At the transition-state theory on optB88-vdW//r2SCAN+rVV10 level, the reaction [C4H10O3P]H* + Ru(EtCp)2 → [C4H10O3P]Ru(EtCp)* + EtCpH (Ru(EtCp)2 = bis(ethylcyclopentadienyl)ruthenium) at a full inhibitor layer of butylphosphonic acid (bound by BuPO3H2 + OH* → PC4H10O3* + H2O; 3.8 per nm²) on disordered RuO2 layer on Ru(0001), with 3.8 OH per nm² (a model of ruthenium's native oxide) (1.57 nm² cell, gas at 10 Pa) (remark: not checked against measurements; a spectator ligand has slipped on or left its metal; from a constrained structure, not a true saddle; its electronic state is in doubt; one patch of a glass that a learned potential made; with estimated vibrations) shows a log10 of the net rate per site in s⁻¹ at 150 °C, ignoring competing reactions of -20.4, a log10 of the net rate per site in s⁻¹ at 250 °C, ignoring competing reactions of -16.7 and a log10 of the net rate per site in s⁻¹ at 350 °C, ignoring competing reactions of -14.1.
At the transition-state theory on HSE06-D3(BJ)//r2SCAN+rVV10 level, the reaction Ru(tmm)(CO)3 → Ru(tmm)(CO)2* + CO (Ru(tmm)(CO)3 = tricarbonyl(trimethylenemethane)ruthenium) on bare amorphous Al2O3 surface (1.11 nm² cell, gas at 10 Pa) (remark: r2SCAN+rVV10 missed its lab check on sticking probabilities; one patch of a glass that a learned potential made; the adsorbed molecule has a nearly broken bond) shows a log10 of the net rate per site in s⁻¹ at 150 °C, ignoring competing reactions of -0.9, a log10 of the net rate per site in s⁻¹ at 250 °C, ignoring competing reactions of 1.0, a log10 of the net rate per site in s⁻¹ at 350 °C, ignoring competing reactions of 1.0 and a log10 of the net rate per site in s⁻¹ at 450 °C, ignoring competing reactions of 1.0.